Computed values

Within HSE06@PBE, InGaAlAs3 (Pm) (1 + 1 superlattice) is found to have a theoretical band gap of 1.15 eV.
Within PBE+D3(BJ), ordered W0.5Mo0.5S2 (P-6m2) is found to have a density of 6.517 g/cm³, a mean distance to the nearest neighbour of 2.403 Å, a lattice constant a of 3.151 Å, a lattice constant c of 12.10 Å and a mean distance from S to its 3 nearest neighbours of 2.403 Å.
Within DFT (PBE), the Na-Zn-Al-Sn compound Na6ZnAlSn (C2/m) (2 + 2 superlattice) is found to have a density of states within about 0.4 eV of the Fermi level of 0.354 states/eV per atom.
the Nb-In-Pt compound Nb6InPt (Pm-3) (1 + 1 superlattice) was studied in rev-vdW-DF2, where its density of states within about 0.4 eV of the Fermi level equals 1.146 states/eV per atom.
An isolated sheet of germanium monoselenide (GeSe) (two layers, turned 180°, Ge over a hollow) was studied in DFT (LDA), where its binding energy of the two layers equals 0.216 J/m².
the Nb-Al compound NbAl5 (P6322) was studied in DFT (PBEsol), where its formation energy equals -0.21 eV/atom.
Fe2Rh2N (iron rhodium nitride) (P4/mmm) was studied in DFT (PBE), where its formation energy equals 0.05 eV/atom.
Within DFT (PBEsol), PtRuNi2Ge4 (platinum ruthenium nickel germanide) (Pm) (remark: doubtful: it relaxed to a cell whose proportions differ from the given one's by over 8%) is found to have a density of states within about 0.4 eV of the Fermi level of 0.400 states/eV per atom.